Formula, Space group, System, Method, Result
B19 Mg0.5Cd0.5, -, "DFT-r2SCAN optimised structure, b0 < a0 < c0", r²SCAN, "ballistic-limit conductance per cross-sectional area, current crossing the (001) plane 0.524 ×10¹⁵ S/m²; ballistic-limit conductance per cross-sectional area, current crossing the (100) plane 0.554 ×10¹⁵ S/m²; ballistic-limit conductance per cross-sectional area, current crossing the (010) plane 0.629 ×10¹⁵ S/m²; ballistic-limit conductance per cross-sectional area, current crossing the (110) plane 0.626 ×10¹⁵ S/m²; ballistic-limit conductance per cross-sectional area, current crossing the (101) plane 0.541 ×10¹⁵ S/m²; ballistic-limit conductance per cross-sectional area, current crossing the (011) plane 0.595 ×10¹⁵ S/m²"
orthorhombic Pd4La3Si4, Immm, r2SCAN-optimized geometry with lattice parameters a < b < c, HSE, "ballistic-limit conductance per cross-sectional area, current crossing the (001) plane 0.281 ×10¹⁵ S/m²; ballistic-limit conductance per cross-sectional area, current crossing the (100) plane 0.529 ×10¹⁵ S/m²; ballistic-limit conductance per cross-sectional area, current crossing the (010) plane 0.455 ×10¹⁵ S/m²; ballistic-limit conductance per cross-sectional area, current crossing the (110) plane 0.491 ×10¹⁵ S/m²; ballistic-limit conductance per cross-sectional area, current crossing the (101) plane 0.527 ×10¹⁵ S/m²; ballistic-limit conductance per cross-sectional area, current crossing the (011) plane 0.453 ×10¹⁵ S/m²"
orthorhombic OsLuB2, Pnma, "DFT-r2SCAN optimised structure, b0 < a0 < c0", HSE, "ballistic-limit conductance per cross-sectional area, current crossing the (001) plane 0.182 ×10¹⁵ S/m²; ballistic-limit conductance per cross-sectional area, current crossing the (100) plane 0.201 ×10¹⁵ S/m²; ballistic-limit conductance per cross-sectional area, current crossing the (010) plane 0.177 ×10¹⁵ S/m²; ballistic-limit conductance per cross-sectional area, current crossing the (110) plane 0.192 ×10¹⁵ S/m²; ballistic-limit conductance per cross-sectional area, current crossing the (101) plane 0.182 ×10¹⁵ S/m²; ballistic-limit conductance per cross-sectional area, current crossing the (011) plane 0.179 ×10¹⁵ S/m²"
BaNb4O6, P4/mmm, r2SCAN structure, HSE, "ballistic-limit conductance per cross-sectional area, current crossing the (001) plane 0.224 ×10¹⁵ S/m²; ballistic-limit conductance per cross-sectional area, current crossing the (100) plane 0.283 ×10¹⁵ S/m²; ballistic-limit conductance per cross-sectional area, current crossing the (110) plane 0.243 ×10¹⁵ S/m²; ballistic-limit conductance per cross-sectional area, current crossing the (101) plane 0.282 ×10¹⁵ S/m²; ballistic-limit conductance per cross-sectional area, current crossing the (111) plane 0.259 ×10¹⁵ S/m²"